DFT results

* wurtzite AlN with Sr on 4.17% of the cation sites and Ge on 4.17% of the cation sites, stress-free, one quasi-random Al44Sr2Ge2N48 cell: LDA (remark: the same calculation in r2SCAN+rVV10 missed its lab check) electromechanical coupling kt² 7.4 %
* wurtzite AlN with Lu on 16.7% of the cation sites, (0001) film at -1% biaxial strain, one quasi-random Al40Lu8N48 cell: r2SCAN (remark: the same calculation in r2SCAN+rVV10 missed its lab check) electromechanical coupling kt² 7.7 %
* wurtzite GaN with Si on 6.25% of the cation sites and compensating vacancies on 2.08% of the cation sites, stress-free, one quasi-random Ga44Si3N48 cell: LDA (remark: not checked against measurements) electromechanical coupling kt² 1.8 %
* wurtzite-type GaN with magnesium substituted on 16.7% and niobium on 8.33% of the cation sites, stress-free, one quasi-random Ga36Mg8Nb4N48 cell: LDA (remark: not checked against measurements) electromechanical coupling kt² 3.8 %
* wurtzite GaN with 8.33% Gd on the cation sublattice, (0001) film at 0% biaxial strain, one quasi-random Ga44Gd4N48 cell: LDA (remark: not checked against measurements) electromechanical coupling kt² 3.3 %
* wurtzite-type AlN with zinc substituted on 16.7% and zirconium on 16.7% of the cation sites, (0001) film at 0% biaxial strain, one quasi-random Al32Zn8Zr8N48 cell: r2SCAN (remark: the same calculation in r2SCAN+rVV10 missed its lab check) electromechanical coupling kt² 11.0 %
* wurtzite-type AlN with zinc substituted on 8.33% and titanium on 8.33% of the cation sites, (0001) film at -1% biaxial strain, one quasi-random Al40Zn4Ti4N48 cell: PBEsol (remark: the same calculation in r2SCAN+rVV10 missed its lab check) electromechanical coupling kt² 6.7 %
* wurtzite GaN with Ca on 8.33% of the cation sites and Ta on 4.17% of the cation sites, stress-free, one quasi-random Ga42Ca4Ta2N48 cell: r2SCAN (remark: not checked against measurements) electromechanical coupling kt² 2.7 %
* wurtzite-type AlN with calcium substituted on 16.7% and titanium on 16.7% of the cation sites, (0001) film at +3% biaxial strain, one quasi-random Al32Ca8Ti8N48 cell: LDA (remark: the same calculation in r2SCAN+rVV10 missed its lab check) electromechanical coupling kt² 24.6 %
* wurtzite AlN with 6.25% B on the cation sublattice, stress-free, one quasi-random Al45B3N48 cell: HSE06 (remark: the same calculation in r2SCAN+rVV10 missed its lab check) electromechanical coupling kt² 6.2 %
* wurtzite AlN with substitutional Mg on 18.8% of cations, charge-compensated by N vacancies on 6.25% of the N sublattice, stress-free, one quasi-random Al39Mg9N45 cell: r²SCAN+rVV10 (remark: this method missed its lab check) electromechanical coupling kt² 14.7 %
* wurtzite-type AlN with calcium substituted on 8.33% and titanium on 8.33% of the cation sites, (0001) film at -2% biaxial strain, one quasi-random Al40Ca4Ti4N48 cell: r²SCAN+rVV10 (remark: this method missed its lab check) electromechanical coupling kt² 4.4 %
* wurtzite BeO with 33.3% Zn on the cation sublattice, stress-free, one quasi-random Be32Zn16O48 cell: HSE06 (remark: not checked against measurements) electromechanical coupling kt² 1.0 %
* wurtzite AlN with 25% Lu on the cation sublattice, stress-free, one quasi-random Al36Lu12N48 cell: r²SCAN+rVV10 (remark: this method missed its lab check) electromechanical coupling kt² 13.2 %
* wurtzite-type AlN with magnesium substituted on 16.7% and silicon on 16.7% of the cation sites, (0001) film at +1% biaxial strain, one quasi-random Al32Mg8Si8N48 cell: PBEsol (remark: the same calculation in r2SCAN+rVV10 missed its lab check) electromechanical coupling kt² 10.0 %
* wurtzite AlN with 8.33% In on the cation sublattice, (0001) film at +1% biaxial strain, one quasi-random Al44In4N48 cell: r2SCAN (remark: the same calculation in r2SCAN+rVV10 missed its lab check) electromechanical coupling kt² 7.7 %
* wurtzite Al<sub>0.67</sub>Sc<sub>0.33</sub>N with 8.33% Ga on the cation sublattice, (0001) film at 0% biaxial strain, one quasi-random Al28Sc16Ga4N48 cell: LDA (remark: the same calculation in r2SCAN+rVV10 missed its lab check) electromechanical coupling kt² 24.6 %
* wurtzite GaN with Zn on 8.33% of the cation sites and Ti on 8.33% of the cation sites, (0001) film at -2% biaxial strain, one quasi-random Ga40Zn4Ti4N48 cell: r²SCAN+rVV10 (remark: not checked against measurements) electromechanical coupling kt² 0.9 %
* wurtzite Al<sub>0.75</sub>Sc<sub>0.25</sub>N with 8.33% Y on the cation sublattice, (0001) film at 0% biaxial strain, one quasi-random Al32Sc12Y4N48 cell: PBEsol (remark: the same calculation in r2SCAN+rVV10 missed its lab check) electromechanical coupling kt² 20.2 %
* wurtzite Al<sub>0.67</sub>Sc<sub>0.33</sub>N with substitutional Mg on 18.8% of cations, charge-compensated by N vacancies on 6.25% of the N sublattice, stress-free, one quasi-random Al23Sc16Mg9N45 cell: r2SCAN (remark: the same calculation in r2SCAN+rVV10 missed its lab check) electromechanical coupling kt² 34.5 %
* wurtzite AlN with 16.7% La on the cation sublattice, (0001) film at -2% biaxial strain, one quasi-random Al40La8N48 cell: r²SCAN+rVV10 (remark: this method missed its lab check) electromechanical coupling kt² 2.0 %
* wurtzite ZnO with Mg on 16.7% of the cation sites, (0001) film at -3% biaxial strain, one quasi-random Zn40Mg8O48 cell: PBEsol (remark: not checked against measurements) electromechanical coupling kt² 4.0 %
* wurtzite Al<sub>0.75</sub>Sc<sub>0.25</sub>N with 4.17% Gd on the cation sublattice, stress-free, one quasi-random Al34Sc12Gd2N48 cell: HSE06 (remark: the same calculation in r2SCAN+rVV10 missed its lab check) electromechanical coupling kt² 15.6 %
* wurtzite AlN with 16.7% In on the cation sublattice, stress-free, one quasi-random Al40In8N48 cell: r²SCAN+rVV10 (remark: this method missed its lab check) electromechanical coupling kt² 5.7 %
* wurtzite-type GaN with strontium substituted on 12.5% and tin on 12.5% of the cation sites, stress-free, one quasi-random Ga36Sr6Sn6N48 cell: HSE06 (remark: not checked against measurements) electromechanical coupling kt² 2.0 %
* wurtzite GaN with In on 50% of the cation sites, stress-free, one quasi-random Ga24In24N48 cell: r2SCAN (remark: not checked against measurements) electromechanical coupling kt² 3.0 %
* wurtzite AlN with 37.5% Sc on the cation sublattice, stress-free, one quasi-random Al30Sc18N48 cell: HSE06 (remark: the same calculation in r2SCAN+rVV10 missed its lab check) electromechanical coupling kt² 23.4 %
* wurtzite-type AlN with beryllium substituted on 4.17% and hafnium on 4.17% of the cation sites, stress-free, one quasi-random Al44Be2Hf2N48 cell: LDA (remark: the same calculation in r2SCAN+rVV10 missed its lab check) electromechanical coupling kt² 9.4 %
* wurtzite Al0.67Sc0.33N with Y on 16.7% of the cation sites, (0001) film at +1% biaxial strain, one quasi-random Al24Sc16Y8N48 cell: PBEsol (remark: the same calculation in r2SCAN+rVV10 missed its lab check) electromechanical coupling kt² 35.9 %
* wurtzite Al<sub>0.75</sub>Sc<sub>0.25</sub>N with 2.08% In on the cation sublattice, stress-free, one quasi-random Al35Sc12InN48 cell: r²SCAN+rVV10 (remark: this method missed its lab check) electromechanical coupling kt² 14.9 %
* wurtzite AlN with 33.3% Yb on the cation sublattice, stress-free, one quasi-random Al32Yb16N48 cell: HSE06 (remark: the same calculation in r2SCAN+rVV10 missed its lab check) electromechanical coupling kt² 16.0 %
* wurtzite-type AlN with magnesium substituted on 4.17% and germanium on 4.17% of the cation sites, stress-free, one quasi-random Al44Mg2Ge2N48 cell: PBEsol (remark: the same calculation in r2SCAN+rVV10 missed its lab check) electromechanical coupling kt² 7.4 %